Relaxed structures from a DFT study of NiCl2 adsorbed on Ni/Si-terminated NiSi(010) (axes b < a < c)

They can include metastable forms and reference structures, such as a clean host or a free molecule. Learned potentials proposed many of the starting structures, and made any amorphous part.

A slab (Cl2Ni41Si40), relaxed in rev-vdW-DF2 with the first 32 atoms held:
83
Lattice="11.2008 0 0 -5.6004 10.3126 0 0 0 22.5" pbc="T T F"
Ni 1.742 0.04 6
Ni 7.342 0.04 6
Si -0.473 0.931 6
Si 5.128 0.931 6
Ni 1.058 2.618 6
Ni 6.659 2.618 6
Si 3.273 3.509 6
Si 8.873 3.509 6
Ni 1.742 5.196 6
Ni 7.343 5.196 6
Si -0.473 6.087 6
Si 5.128 6.087 6
Ni 1.058 7.774 6
Ni 6.659 7.774 6
Si -2.328 8.666 6
Si 3.273 8.666 6
Si 2.328 1.647 7.682
Si 7.928 1.647 7.682
Ni -1.058 2.538 7.682
Ni 4.542 2.538 7.682
Si 0.473 4.225 7.682
Si 6.073 4.225 7.682
Ni -1.742 5.117 7.682
Ni 3.858 5.117 7.682
Si -3.273 6.803 7.682
Si 2.328 6.803 7.682
Ni -1.058 7.695 7.682
Ni 4.542 7.695 7.682
Si 0.473 9.382 7.682
Si 6.073 9.382 7.682
Ni -1.742 10.273 7.682
Ni 3.858 10.273 7.682
Ni 7.305 0.049 9.348
Si -0.382 0.95 9.261
Si 8.873 3.565 9.333
Si 5.167 6.085 9.321
Si 3.2 8.62 9.281
Ni 1.781 0.044 9.367
Si 5.116 0.953 9.358
Ni 1.095 2.644 9.369
Ni 6.642 2.636 9.355
Si 3.286 3.458 9.399
Ni 1.754 5.19 9.358
Ni 7.346 5.219 9.377
Si -0.488 6.121 9.376
Ni 1.025 7.791 9.362
Ni 6.687 7.801 9.392
Si -2.287 8.684 9.397
Ni 3.853 10.259 10.717
Si 8.011 1.685 10.93
Ni -1.017 2.559 10.897
Ni 4.523 7.677 10.923
Si 6.039 4.182 11.041
Ni 3.87 5.104 10.982
Si 2.352 6.801 11.002
Si 5.989 9.463 11.04
Si 2.186 1.509 11.134
Si 0.494 4.235 11.061
Ni -1.695 5.162 11.066
Si -3.291 6.8 11.099
Si 0.541 9.373 11.112
Ni -1.65 10.292 11.096
Ni 4.504 2.494 11.162
Ni -1.117 7.762 11.174
Ni 7.685 0.104 12.526
Ni 6.822 2.656 12.54
Ni 7.357 5.155 12.547
Ni 6.489 7.821 12.547
Ni 1.75 5.27 12.587
Ni 1.171 7.812 12.595
Si -2.71 8.858 12.585
Si 5.498 0.864 12.736
Si 10.186 0.947 12.671
Ni 0.876 2.635 12.661
Si 8.964 3.454 12.695
Si 3.194 3.621 12.719
Si 5.194 5.977 12.677
Si -0.354 6.117 12.694
Si 3.351 8.545 12.679
Ni 1.17 0.096 12.927
Ni 3.288 1.422 13.157
Cl 1.583 1.462 14.725
Cl 4.942 0.283 14.77

A slab (Cl2Ni41Si40), relaxed in rev-vdW-DF2 with the first 32 atoms held:
83
Lattice="11.2008 0 0 -5.6004 10.3126 0 0 0 22.5" pbc="T T F"
Ni 1.742 0.04 6
Ni 7.342 0.04 6
Si -0.473 0.931 6
Si 5.128 0.931 6
Ni 1.058 2.618 6
Ni 6.659 2.618 6
Si 3.273 3.509 6
Si 8.873 3.509 6
Ni 1.742 5.196 6
Ni 7.343 5.196 6
Si -0.473 6.087 6
Si 5.128 6.087 6
Ni 1.058 7.774 6
Ni 6.659 7.774 6
Si -2.328 8.666 6
Si 3.273 8.666 6
Si 2.328 1.647 7.682
Si 7.928 1.647 7.682
Ni -1.058 2.538 7.682
Ni 4.542 2.538 7.682
Si 0.473 4.225 7.682
Si 6.073 4.225 7.682
Ni -1.742 5.117 7.682
Ni 3.858 5.117 7.682
Si -3.273 6.803 7.682
Si 2.328 6.803 7.682
Ni -1.058 7.695 7.682
Ni 4.542 7.695 7.682
Si 0.473 9.382 7.682
Si 6.073 9.382 7.682
Ni -1.742 10.273 7.682
Ni 3.858 10.273 7.682
Ni 1.751 0.068 9.346
Si -0.456 0.976 9.327
Si 5.166 6.06 9.305
Ni 1.046 7.772 9.35
Ni 6.661 7.79 9.313
Si -2.357 8.703 9.313
Si 3.22 8.67 9.292
Ni 7.324 0.052 9.37
Si 5.11 0.892 9.409
Ni 1.072 2.639 9.395
Ni 6.639 2.612 9.369
Si 3.271 3.497 9.369
Si 8.872 3.543 9.368
Ni 1.733 5.214 9.401
Ni 7.347 5.207 9.373
Si -0.486 6.092 9.365
Ni 4.57 7.692 10.826
Ni -1.162 7.712 10.946
Ni 3.849 10.276 10.911
Si 7.936 1.631 11.033
Ni -1.092 2.566 11.03
Si 6.019 4.206 11.019
Ni 3.852 5.144 10.978
Si 6.03 9.408 10.962
Si 2.359 1.579 11.064
Ni 4.526 2.49 11.099
Si 0.441 4.255 11.065
Ni -1.701 5.195 11.12
Si -3.34 6.834 11.059
Si 2.394 6.938 11.096
Si 0.588 9.217 11.067
Ni -1.689 10.229 11.182
Ni 1.004 2.614 12.512
Ni 6.69 2.655 12.539
Ni 7.284 5.232 12.534
Ni 1.777 5.293 12.537
Ni 7.403 0.028 12.576
Ni 1.607 0.074 12.577
Si 3.11 3.5 12.583
Si 8.775 3.535 12.635
Si 5.136 6.021 12.648
Si -0.185 6.415 12.578
Ni 6.433 7.849 12.588
Si 10.677 0.875 12.687
Si -2.627 8.613 12.715
Si 5.205 0.973 12.846
Si 3.796 8.76 12.758
Ni 1.736 7.838 13.061
Ni -0.458 8.875 13.078
Cl 4.367 1.467 14.755
Cl 0.788 8.718 14.935

A slab (Cl2Ni41Si40), relaxed in rev-vdW-DF2 with the first 32 atoms held:
83
Lattice="11.2008 0 0 -5.6004 10.3126 0 0 0 22.5" pbc="T T F"
Ni 1.742 0.04 6
Ni 7.342 0.04 6
Si -0.473 0.931 6
Si 5.128 0.931 6
Ni 1.058 2.618 6
Ni 6.659 2.618 6
Si 3.273 3.509 6
Si 8.873 3.509 6
Ni 1.742 5.196 6
Ni 7.343 5.196 6
Si -0.473 6.087 6
Si 5.128 6.087 6
Ni 1.058 7.774 6
Ni 6.659 7.774 6
Si -2.328 8.666 6
Si 3.273 8.666 6
Si 2.328 1.647 7.682
Si 7.928 1.647 7.682
Ni -1.058 2.538 7.682
Ni 4.542 2.538 7.682
Si 0.473 4.225 7.682
Si 6.073 4.225 7.682
Ni -1.742 5.117 7.682
Ni 3.858 5.117 7.682
Si -3.273 6.803 7.682
Si 2.328 6.803 7.682
Ni -1.058 7.695 7.682
Ni 4.542 7.695 7.682
Si 0.473 9.382 7.682
Si 6.073 9.382 7.682
Ni -1.742 10.273 7.682
Ni 3.858 10.273 7.682
Ni 1.762 0.056 9.347
Si -0.427 0.92 9.305
Si 8.832 3.524 9.307
Ni 1.762 5.201 9.35
Si -0.443 6.109 9.325
Ni 7.332 0.043 9.372
Si 5.101 0.955 9.383
Ni 1.085 2.63 9.356
Ni 6.63 2.626 9.357
Si 3.296 3.509 9.39
Ni 7.319 5.213 9.381
Si 5.108 6.09 9.384
Ni 1.065 7.795 9.361
Ni 6.647 7.781 9.372
Si 3.266 8.643 9.358
Si -2.326 8.7 9.354
Ni -1.046 2.527 10.879
Ni -1.734 5.13 10.943
Ni 3.879 10.257 10.947
Si 8.008 1.674 10.964
Si 6.06 4.16 11.04
Si 0.419 4.255 10.98
Si -3.239 6.81 11.021
Ni -1.06 7.73 10.986
Si 6.039 9.39 11.005
Ni 3.902 0.001 11.119
Si 2.283 1.612 11.081
Ni 3.852 5.12 11.08
Si 2.322 6.787 11.051
Ni 4.508 7.681 11.108
Si 0.458 9.411 11.059
Ni 4.477 2.518 11.158
Ni 7.411 0.128 12.501
Ni 0.869 2.652 12.544
Ni 7.401 5.167 12.507
Ni 6.699 7.842 12.533
Ni 1.66 0.051 12.584
Ni 6.895 2.64 12.616
Ni 1.592 5.263 12.568
Ni 1.035 7.818 12.559
Si -2.407 8.655 12.633
Si 10.696 0.857 12.68
Si 2.944 3.48 12.669
Si 9.016 3.484 12.667
Si -0.522 6.114 12.671
Si 5.268 6.18 12.745
Si 3.167 8.678 12.681
Si 5.309 1.003 12.798
Ni 5.019 4.004 13.171
Cl 4.526 0.669 14.734
Cl 4.565 5.636 14.81

A slab (Cl2Ni41Si40), relaxed in rev-vdW-DF2 with the first 32 atoms held:
83
Lattice="11.2008 0 0 -5.6004 10.3126 0 0 0 22.5" pbc="T T F"
Ni 1.742 0.04 6
Ni 7.342 0.04 6
Si -0.473 0.931 6
Si 5.128 0.931 6
Ni 1.058 2.618 6
Ni 6.659 2.618 6
Si 3.273 3.509 6
Si 8.873 3.509 6
Ni 1.742 5.196 6
Ni 7.343 5.196 6
Si -0.473 6.087 6
Si 5.128 6.087 6
Ni 1.058 7.774 6
Ni 6.659 7.774 6
Si -2.328 8.666 6
Si 3.273 8.666 6
Si 2.328 1.647 7.682
Si 7.928 1.647 7.682
Ni -1.058 2.538 7.682
Ni 4.542 2.538 7.682
Si 0.473 4.225 7.682
Si 6.073 4.225 7.682
Ni -1.742 5.117 7.682
Ni 3.858 5.117 7.682
Si -3.273 6.803 7.682
Si 2.328 6.803 7.682
Ni -1.058 7.695 7.682
Ni 4.542 7.695 7.682
Si 0.473 9.382 7.682
Si 6.073 9.382 7.682
Ni -1.742 10.273 7.682
Ni 3.858 10.273 7.682
Si 5.13 0.987 9.333
Si 8.837 3.504 9.322
Si -0.397 6.042 9.279
Ni 1.095 7.787 9.346
Si -2.412 8.685 9.264
Ni 1.71 0.062 9.371
Ni 7.36 0.055 9.357
Si 10.719 0.882 9.397
Ni 1.051 2.615 9.362
Ni 6.658 2.645 9.376
Si 3.292 3.542 9.378
Ni 1.778 5.209 9.363
Ni 7.318 5.218 9.386
Si 5.091 6.107 9.395
Ni 6.623 7.782 9.368
Si 3.285 8.685 9.357
Ni -1.052 7.675 10.719
Ni -1.726 5.104 10.918
Si 0.388 9.418 10.93
Ni -1.781 10.297 10.906
Si 7.963 1.608 11.041
Ni -1.068 2.524 10.988
Si 0.446 4.225 10.999
Si -3.193 6.884 11.042
Si 2.306 1.655 11.067
Ni 4.498 2.584 11.069
Si 6.094 4.226 11.097
Si 2.261 6.802 11.11
Ni 4.451 7.712 11.093
Si -4.99 9.243 11.129
Ni 3.918 5.188 11.172
Ni 3.897 10.232 11.158
Ni 7.182 0.077 12.534
Ni 6.647 2.582 12.547
Ni 0.714 7.841 12.528
Ni 1.046 2.697 12.587
Ni 1.628 5.239 12.589
Ni 7.508 5.244 12.553
Si 5.505 6.284 12.586
Ni 1.92 0.047 12.657
Si 5.045 0.879 12.697
Si -0.389 1.04 12.712
Si 8.806 3.402 12.683
Si 3.147 3.544 12.682
Si -0.556 5.97 12.673
Si 2.901 8.595 12.748
Si -1.785 8.673 12.675
Ni -3.972 7.831 12.932
Ni 5.113 9.154 13.15
Cl -4.396 9.196 14.729
Cl 3.446 8.002 14.777

A slab (Cl2Ni41Si40), relaxed in rev-vdW-DF2 with the first 32 atoms held:
83
Lattice="11.2008 0 0 -5.6004 10.3126 0 0 0 22.5" pbc="T T F"
Ni 1.742 0.04 6
Ni 7.342 0.04 6
Si -0.473 0.931 6
Si 5.128 0.931 6
Ni 1.058 2.618 6
Ni 6.659 2.618 6
Si 3.273 3.509 6
Si 8.873 3.509 6
Ni 1.742 5.196 6
Ni 7.343 5.196 6
Si -0.473 6.087 6
Si 5.128 6.087 6
Ni 1.058 7.774 6
Ni 6.659 7.774 6
Si -2.328 8.666 6
Si 3.273 8.666 6
Si 2.328 1.647 7.682
Si 7.928 1.647 7.682
Ni -1.058 2.538 7.682
Ni 4.542 2.538 7.682
Si 0.473 4.225 7.682
Si 6.073 4.225 7.682
Ni -1.742 5.117 7.682
Ni 3.858 5.117 7.682
Si -3.273 6.803 7.682
Si 2.328 6.803 7.682
Ni -1.058 7.695 7.682
Ni 4.542 7.695 7.682
Si 0.473 9.382 7.682
Si 6.073 9.382 7.682
Ni -1.742 10.273 7.682
Ni 3.858 10.273 7.682
Ni 1.738 0.045 9.35
Si -0.456 0.947 9.343
Si 5.14 0.942 9.344
Ni 6.652 2.63 9.345
Si 3.267 3.511 9.343
Si 8.843 3.499 9.333
Ni 1.76 5.206 9.347
Si -0.422 6.099 9.312
Si 5.135 6.086 9.348
Si -2.342 8.681 9.326
Ni 7.349 0.056 9.379
Ni 1.068 2.645 9.39
Ni 7.337 5.202 9.357
Ni 1.07 7.793 9.354
Ni 6.64 7.785 9.361
Si 3.27 8.655 9.368
Ni -1.715 5.134 10.915
Si 2.328 1.601 11.041
Ni 4.521 2.538 11.026
Ni -1.066 2.572 10.995
Ni 3.886 5.103 11.016
Si -3.241 6.819 10.993
Ni -1.07 7.702 10.976
Si 0.471 9.356 11.029
Si 6.029 9.363 11.036
Ni -1.72 10.266 11.011
Ni 3.852 10.309 11
Si 7.917 1.716 11.089
Si 6.1 4.181 11.065
Si 0.491 4.291 11.086
Si 2.294 6.735 11.081
Ni 4.502 7.661 11.076
Ni 1.02 2.632 12.534
Ni 7.427 5.261 12.523
Ni 6.676 7.787 12.55
Ni 1.724 0.035 12.568
Ni 7.348 0.078 12.55
Si -0.414 0.893 12.648
Si 5.256 0.928 12.582
Si 3.105 3.503 12.585
Ni 1.015 7.805 12.59
Si 3.175 8.672 12.623
Si 8.892 3.535 12.668
Si 5.239 6.044 12.679
Si -0.551 6.094 12.662
Si -2.393 8.617 12.666
Ni 6.709 2.713 12.758
Ni 1.632 5.28 12.812
Ni 3.942 4.862 14.137
Cl 5.548 3.527 14.72
Cl 2.398 6.21 14.862
